Computed values

As measured, SiC (R3m) has a band gap of 3.0 eV (15R, indirect). 15R-SiC was studied in HSE06+D3(BJ), where its calculated band gap equals 2.90 eV. TiNbSi₄ in F222, #22 was studied in PBE (remark: doubtful: it includes the strain energy of another functional's geometry), where its formation energy equals -0.55 eV per atom. Within PBEsol, InAlO₃ in R3̄c, #167 is found to have a bulk modulus of 197 GPa. Within PBE, Ca₂HfSnO₆ in Fm3̄m, #225 (on the lattice of Sr2HfSnO6) is found to have a calculated band gap of 3.31 eV. Within PBE, Ag₂ClBr in R3̄m, #166 (-3% biaxial strain in the (0001) plane) is found to have an energy relative to the unstrained cell of 4.726 meV/atom and a mean in-plane stress, positive in tension of -1.057 GPa. SnZnS₂ in P6̄m2, #187 was studied in LDA (remark: without LO-TO splitting), where its highest zone-center phonon equals 376 cm⁻¹. Within revPBE+D3(BJ), GeSiN₂ in P3m1, #156 (remark: doubtful: it includes the strain energy of another functional's geometry) is found to have a formation energy of -0.51 eV per atom. Sn₃S₄Se₂ in P3̄m1, #164 (P-3m1 order with 17% unlike pairs) was studied in PBE0@PBE, where its calculated smallest direct gap equals 2.324 eV. Within PET-OMat-S (machine-learned potential), GeSiO₄ in P4̄2₁m, #113 (-1.2% biaxial strain in the (100) plane) is found to have a volume of 8.8 Å³ per atom. HfZr₃Se₈ in Pm, #6 was studied in HSE06@PBE, where its calculated smallest direct gap equals 1.458 eV. Within PBEsol, NiAl in P4/mmm, #123 (on the lattice of TiAl) is found to have a magnetic moment of 0.00 μB per atom. Ba₃ZrHf₂O₉ in P4/mmm, #123 was studied in PBEsol (remark: doubtful), where its hole mass (harmonic mean over directions) equals 1.790 m_e.